Simulation summary

Compound  Case  Functional  Remark  ¹⁷O C_Q [MHz]  EFG tensor asymmetry
a-InGaZnO4 at a low density of 4.75 g/cm³  O atom (bonded to 2 In and 2 Zn; 3.78 Å from the defect) at an O vacancy holding one H (charge -1; as H on metal; the missing O was bonded to 2 In, 1 Ga and 1 Zn; nearest metals Zn at 2.1 Å, Ga at 2.2 Å, In at 2.6 Å, Ga at 3.2 Å and In at 3.2 Å)  DFT (r2SCAN)  such values missed their lab check; a learned potential made the glass; it may ionize in a larger cell; metals trap two of the electrons, and in HSE06 such forms are almost never as stable as charge +1; includes a lasting rearrangement of the glass  3.29  0.64